Simulation summary

CuNiMg$_2$ (Fm-3m, #225), (1 1 0) surface plane, 6.5 Å film | r2SCAN+rVV10 | work function φ 4.2 eV
Ni$_2$LiSi (Fm-3m, #225), (1 1 0) surface plane, 3.9 Å film | r2SCAN+rVV10 | work function φ 3.8 eV
SrAu6Si (R-3m), (10-10) surface, 9.7 Å film | DFT-HSE06 | work function φ 4.2 eV
Pb$_2$Pd, slab model of the (100) surface, about 14 Å thick, with Ge for the outermost Pb | DFT (LDA) | work function φ 4.6 eV
ZnPd$_2$Ta (P4/mmm, #123), (1 1 0) surface plane, 6.0 Å film | DFT-r2SCAN | work function φ 4.4 eV
Ti2Nb3Ru5 (C2/m), (100) surface, 12.9 Å film | HSEsol | work function φ 4.1 eV
Nb$_2$ZrCN$_2$ (P-3m1, #164), (10-10) surface plane, 5.5 Å film | DFT-PBEsol | work function φ 4.2 eV
Ba2IrO4 (I4/mmm), (100) surface, 4.0 Å film | DFT-r2SCAN | work function φ 2.6 eV
AgAuYMg, slab model of the (110) surface, about 7 Å thick, with In for the outermost Ag | DFT-PBEsol | work function φ 3.9 eV
Cu$_2$NiCo (R-3m, #166), (11-20) surface plane, 3.7 Å film | DFT-HSE06 (remark: doubtful: the cells may be in different spin or electronic states, so their differences needn't come from the stated change) | work function φ 4.2 eV
Mo$_8$V (I4/mmm, #139), (1 1 0) surface plane, 13.2 Å film | DFT-r2SCAN | work function φ 4.6 eV
Zr$_2$S (P-3m1, #164), (11-20) surface plane, 14.1 Å film | DFT-HSE06 | work function φ 3.2 eV
MoRu4Co (P-6m2), (11-20) surface, 4.0 Å film | DFT-r2SCAN | work function φ 4.2 eV
Rh$_3$Ti, slab model of the (111) surface, about 13 Å thick, with Ir for the outermost Rh | rVV10 | work function φ 5.2 eV
SnRhRuY (F-43m, #216), (1 1 0) surface plane, 4.6 Å film | DFT-r2SCAN | work function φ 3.6 eV
Ni$_2$CoVSi$_5$ (Imm2, #44), (0 1 0) surface plane, 7.6 Å film | DFT (LDA) | work function φ 5.0 eV